Calculated properties

[r2SCAN] Be2Ge2AsP3(30-1) (C2, monoclinic): surface formation energy = 1.11 J m-2
[r2SCAN] Ba15ZnO4F24(24-1) (Cm, monoclinic): surface formation energy = 0.35 J m-2
[r2SCAN] Cu8GeS6(001) (Pmn21, orthorhombic) (remark: may be polar): surface formation energy = 0.29 J m-2
[r2SCAN] BaBiHf7O16(2-12) (P1, triclinic): surface formation energy = 0.92 J m-2
[r2SCAN] Fe4CoGa2(11-20) (R-3m, rhombohedral): surface formation energy = 1.89 J m-2
[r2SCAN] NbMnGe(11-21) (P-62m, hexagonal): surface formation energy = 1.82 J m-2
[r2SCAN] InMo3S3 (P63/m), (31-40) surface (remark: perhaps lowered by a distortion): surface formation energy = 0.15 J m-2
[r2SCAN+rVV10] Tl6SnBr8(01-12) (R-3, rhombohedral): surface formation energy = 0.22 J m-2
[r2SCAN] C40 TaSi2(11-22) (P6422, hexagonal): surface formation energy = 2.29 J m-2
[r2SCAN+rVV10] TiGeTe6(100) (C2/m, monoclinic): surface formation energy = 0.17 J m-2
[r2SCAN] BaCu3Al2(120) (Cmcm, orthorhombic): surface formation energy = 1.04 J m-2
[r2SCAN] Sc2CoIr5B2(210) (P4/mbm, tetragonal), no spin: surface formation energy = 2.53 J m-2
[r2SCAN] Ti3CO(101) (C2/c, monoclinic): surface formation energy = 1.70 J m-2
[r2SCAN+U+rVV10] Ca2TaMoO6 (P21/m), (12-1) surface: surface formation energy = 1.66 J m-2
[r2SCAN+U] Cu2NiTeO6(111) (I212121, orthorhombic) (remark: may be polar): surface formation energy = 1.13 J m-2
[r2SCAN] HfTaB2(001) (Pmmn, orthorhombic): surface formation energy = 2.03 J m-2